First-principles data

PBE run on ordered CuAl0.5In0.5F4 (Immm) (remark: doubtful: the cell and its end members may not have kept one structure) finished: energy of mixing ΔE_mix (reference states: CuInF4 and CuAlF4, both in space group Cmmm) = 7.960 meV/atom